Simulation summary

amorphous InGaZnO4 of low density (5.53 g/cm³), O atom (bonded to 1 In, 1 Ga and 1 Zn at 1.80 to 2.14 Å), defect-free, quenched sample 1 by r²SCAN (remark: such values missed their lab check; a learned potential made the glass) => electric quadrupole coupling constant C_Q of the O-17 nucleus 5.01 MHz, electric-field-gradient (EFG) asymmetry η 0.85